At the PBEsol level, the (101) surface of Fe5PtPd4 (P4/mmm) (10.6 Å film) shows a net moment of 1.7 μB per atom.
According to r2SCAN, a (001) slab of MnO2 (manganese dioxide) (about 10 Å thick) (remark: not the ground state) has a largest spin moment on one atom of 2.675 μB.
At the mBEEF level, a neutral Nb vacancy in Nb2RuSi2 (C2/m) (30-atom cell, from the pure elements) (remark: doubtful: it includes the strain energy of another functional's geometry) shows a defect formation energy of 3.2 eV.
At the r2SCAN level, monoclinic Ag2Rb2GeS4 (C2/c) shows a lattice constant a of 7.566 Å, a lattice constant b of 22.16 Å and a lattice constant c of 6.383 Å.
At the PBEsol level, tetragonal Ag5ZrMg4 (P4/mmm) shows an energy of formation of -0.2 eV per atom.
At the HSE06 level, the (110) surface of Sr4Mg3Ag (P4/mmm) (5.7 Å film) (remark: doubtful: it includes the strain energy of another functional's geometry) shows a surface energy of 0.5 J/m².
According to mBEEF, orthorhombic SnPtSe (Pca21) (remark: doubtful: it includes the strain energy of another functional's geometry) has an energy of formation of -0.6 eV per atom.
According to r2SCAN, Sb at the Al position (SbAl) (6-fold site) in delta-Ni2Al3 (1 in 18) has a density of states within about 0.4 eV of the Fermi level of 0.246 states/eV per atom.
According to PBEsol, the tetragonal Rh4YGe2 (001) surface (P42/mnm) (9.6 Å film) has a calculated band gap of 0.0 eV.
According to MACE-MPA-0 (machine-learned potential), Ni substituting for Pt in Ru2PtGa4 (I4/mmm) (1 in 4) has a substitution energy of 0.4 eV.
According to HSE06, the monoclinic Cd2Cs2OSe2 (010) surface (C2/m) (10.8 Å film) has a surface energy of 0.3 J/m².
At the r2SCAN level, tetragonal Cu5Zr3 (P4/mmm) shows a volume of 16 Å³ per atom.
According to r2SCAN, MgAu8Ga2 (C2/m) has a density of states within about 0.4 eV of the Fermi level of 0.249 states/eV per atom.
At the PBEsol level, the (11-20) surface of Ga3PSb2 (P3m1) (8.3 Å film) shows a surface energy of 0.5 J/m².
According to SevenNet-0 (machine-learned potential), tetragonal GaPd2Ti2Sb (I-42d) has an energy of formation of -0.6 eV per atom.
At the PET-OMat-S (machine-learned potential) level, a neutral vacancy on the La sublattice (VLa) in tetragonal Al4Y5La (P4/mmm) (40-atom cell, from the pure elements) shows a defect formation energy of 1.5 eV.
At the r2SCAN level, a neutral Nb vacancy (3-fold site) in NbN (P-62m) (36-atom cell, N-rich) shows a defect formation energy of 2.2 eV.
At the HSE06 level, the (110) surface of Y5ScCu4 (P4/mmm) (9.7 Å film) (remark: doubtful: it includes the strain energy of another functional's geometry) shows a surface energy of 1.1 J/m².
At the r2SCAN level, Se substituting for P in Sc2PAs (R-3m) (1 in 13) shows a lattice constant a of 3.819 Å, a lattice constant c of 18.72 Å, a mean distance from the doped site to its 6 nearest neighbours of 2.761 Å and a change in volume per atom of 0.319 %.
At the HSE06 level, the tetragonal CuIr2O6 (100) surface (P42/mnm) (8.9 Å film) shows a calculated band gap of 0.0 eV.
At the HSE06 level, As at the O position (AsO) (next to 1 Mg and 3 Nb) in trigonal Nb6Mg3O11 (P-3m1) (1 in 22) shows a calculated widest gap near the Fermi level of 0.298 eV and a calculated gap between filled and empty levels of 0.000 eV.
According to rVV10, a neutral vacancy on the Te sublattice (VTe) (6-fold site) in monoclinic Bi2Sb2Se3Te3 (C2/m) (30-atom cell, from the pure elements) has a defect formation energy of 1.9 eV.
At the HSEsol level, a (10-10) slab of In2Sc3Mg (about 9 Å thick ({211} on the underlying cubic axes)) shows a density of states within about 0.2 eV of the Fermi level of 0.686 states/eV per atom.
At the PBEsol level, monoclinic NiRh4Fe (Pm) shows a volume of 13 Å³ per atom.
At the LDA level, the monoclinic AlCuSSe (010) surface (Cc) (7.6 Å film) shows a calculated band gap of 1.7 eV.
At the HSE06 level, Cd at the In position (CdIn) in trigonal CrInBaF6 (P3m1) (1 in 6) (remark: doubtful) shows a calculated widest gap near the Fermi level of 1.711 eV.
At the HISS level, a (100) slab of Ga3In (about 8 Å thick ({110} on the underlying tetragonal axes)) shows a work function of 4.3 eV.
According to GAM, the rhombohedral Sc2TeSe (11-20) surface (R-3m) (13.8 Å film) has a work function of 3.3 eV.
At the r2SCAN level, the tetragonal BiGaPt2Zr2 (110) surface (I-42d) (8.9 Å film) shows an ionization potential of 3.9 eV.
According to r2SCAN, a neutral Sn vacancy (next to 4 Si) in Si2GeSn (P3m1) (36-atom cell) has a calculated gap between filled and empty levels of 0.000 eV.
According to rVV10, beta-arsenic telluride (R-3m) has a calculated widest gap near the Fermi level of 0.221 eV and a calculated gap between filled and empty levels of 0.221 eV. As measured, As2Te3 (monoclinic, C2/m) has a band gap of 1.0 eV (0 K).
At the HSE06 level, the (10-11) surface of CdPbO3 (R-3) (9.3 Å film) shows a calculated band gap of 1.5 eV.